PtCuGa4 [P4/mmm]
functional: DFT-PBEsol
elastic stiffness coefficient c<sub>33</sub>: 142.2 GPa
elastic stiffness coefficient c<sub>44</sub>: 29.72 GPa
ħω_p (directional average): 7.433 eV
unscreened plasma energy in the basal plane: 7.597 eV
unscreened plasma frequency along c: 7.094 eV
directionally averaged resistivity–mean free path product: 9.522 10⁻¹⁶ Ω m²

Hf<sub>4</sub>Cr [I4/m]
functional: DFT-HSE06
elastic stiffness coefficient c<sub>33</sub>: 242.5 GPa
elastic stiffness coefficient c<sub>44</sub>: 38.44 GPa
ν (Hill average): 0.301
polycrystalline P-wave velocity: 3.816 km s⁻¹
aggregate shear-wave velocity V<sub>S</sub>: 2.034 km s⁻¹
elastic Debye temperature θ<sub>D</sub>: 247.0 K

LaCu2GeSi [I4mm]
functional: DFT-HSE06
elastic stiffness coefficient c<sub>33</sub>: 151.7 GPa
elastic stiffness coefficient c<sub>44</sub>: 82.75 GPa
ν (Hill average): 0.237
polycrystalline P-wave velocity: 5.250 km s⁻¹
aggregate shear-wave velocity V<sub>S</sub>: 3.083 km s⁻¹
elastic Debye temperature θ<sub>D</sub>: 390.6 K

LaLuS<sub>2</sub> [R3m]
functional: DFT-PBEsol
elastic stiffness coefficient c<sub>33</sub>: 156.2 GPa
elastic stiffness coefficient c<sub>44</sub>: 71.73 GPa
ħω_p (directional average): 2.740 eV
unscreened plasma energy in the basal plane: 3.032 eV
unscreened plasma frequency along c: 2.037 eV
directionally averaged resistivity–mean free path product: 33.36 10⁻¹⁶ Ω m²